DFT results

According to MACE-MPA-0 (machine-learned potential), a neutral Ag-on-Co antisite in Ti4CoAg [P4/mmm] (24-atom cell, from the pure elements) has a formation energy of 1.64 eV. According to DFT (r2SCAN), a neutral Al vacancy (2-fold site) in CoAl₅ [I4/mcm] (supercell size: 24 atoms, chemical potential limit: Co-rich) has a formation energy of 1.59 eV. At the MACE-MPA-0 (machine-learned potential) level, a neutral In vacancy (site 2 of 7) in In₇NAs₆ [R3m] (42-atom supercell, elemental reference states) shows a formation energy of 1.28 eV. At the PET-OMat-S (machine-learned potential) level, a neutral Mg vacancy (next to 10 Mg and 2 Zn) in Mg₁₄ZnSi [P6̄m2] (32-atom supercell, elemental reference states) shows a formation energy of 0.76 eV. According to DFT-PBEsol, a neutral interstitial H atom in MgFePO₅ [P1] (32-atom supercell, elemental reference states) (remark: doubtful: it relaxed to a cell whose proportions differ from the given one's by over 8%) has a formation energy of -0.49 eV. At the r2SCAN+D3(BJ)-ATM level, a neutral Sn vacancy (next to 1 C) in Sn₃Si₃CGe₅ [Cm] (36-atom supercell, elemental reference states) shows a formation energy of 2.54 eV. At the DFT (r2SCAN) level, a neutral Ti vacancy (6-fold site) in Ti₃Nb₂Al₂C₃ [R3̄m] (40-atom supercell, elemental reference states) shows a formation energy of 6.69 eV. At the SevenNet-l3i5 (machine-learned potential) level, neutral antisite Cu on the Au sublattice (next to 10 Au and 2 Cu) in Au₈Cu [I4/mmm] (supercell size: 27 atoms, chemical potential limit: Cu-rich) shows a formation energy of 0.02 eV. At the hybrid DFT (HSE06) level, a neutral Sn vacancy in SnGe₃Te₄ [Pm] (32-atom supercell, elemental reference states) (remark: doubtful: it includes the strain energy of another functional's geometry) shows a formation energy of 0.84 eV. According to hybrid DFT (HSE06), a neutral Ba vacancy (8-fold site) in Ba₃GaO₅ [I4/mcm] (36-atom supercell, elemental reference states) (remark: doubtful: it includes the strain energy of another functional's geometry) has a formation energy of 9.74 eV. At the hybrid DFT (HSE06) level, a neutral Sc vacancy (3-fold site) in Sc₃P₂Bi [P6₃/mmc] (36-atom supercell, elemental reference states) (remark: doubtful: it includes the strain energy of another functional's geometry) shows a formation energy of 3.66 eV. According to r2SCAN+D4, neutral antisite Hg on the Cd sublattice (next to 3 S and 1 Te) in Cd₄HgS₃Te₂ [Cm] (30-atom supercell, elemental reference states) has a formation energy of 1.06 eV. At the PET-OMAD-S (machine-learned potential) level, a neutral Al vacancy (8-fold site) in Ca₂ScPt₄Al₃ [P4̄m2] (30-atom supercell, elemental reference states) shows a formation energy of 2.21 eV. According to MACE-MPA-0 (machine-learned potential), a neutral Ag vacancy (site 4 of 7) in Ag₁₄SnGe [Amm2] (32-atom supercell, elemental reference states) has a formation energy of 0.71 eV. At the DFT-PBEsol level, a neutral H interstitial in MgAu6Ag [P-6m2] (24-atom cell, from the pure elements) shows a formation energy of 0.72 eV. According to hybrid DFT (HSE06), a neutral Ge vacancy (site 2 of 4) in SnGe₄S₂Se₃ [R3m] (40-atom supercell, elemental reference states) (remark: doubtful: it includes the strain energy of another functional's geometry) has a formation energy of -0.07 eV. According to DFT-PBEsol, a neutral O vacancy in MgNiO₃ [R3̄] (40-atom supercell, elemental reference states) has a formation energy of 2.52 eV. At the DFT (r2SCAN) level, a neutral Pt-on-Y antisite in YPtAg2 [I4/mmm] (36-atom cell, from the pure elements) shows a formation energy of 2.96 eV. According to DFT (r2SCAN), a neutral C interstitial in Mg12In3Bi [P4/mmm] (32-atom cell, from the pure elements) (remark: doubtful) has a formation energy of 0.19 eV. According to r2SCAN+D3(BJ), a neutral Al vacancy in InGaAlAs3 [P3m1] (24-atom cell, from the pure elements) (remark: doubtful: it includes the strain energy of another functional's geometry) has a formation energy of 4.15 eV. According to DFT (r2SCAN), neutral antisite In on the Hf sublattice (13-fold site) in Hf₆PdIn₂ [P6̄2m] (27-atom supercell, elemental reference states) has a formation energy of 0.42 eV. At the DFT (r2SCAN) level, neutral antisite Au on the Cs sublattice in CsAuTe [Pmma] (24-atom supercell, elemental reference states) shows a formation energy of 2.86 eV. According to hybrid DFT (HSE06), a neutral O vacancy (site 4 of 6) in WTi₃O₈ [Pmm2] (24-atom supercell, elemental reference states) (remark: doubtful: it includes the strain energy of another functional's geometry) has a formation energy of 4.87 eV. According to DFT (r2SCAN), a neutral In vacancy in IrIn₂O₆ [Pnnm] (36-atom supercell, elemental reference states) has a formation energy of 6.51 eV.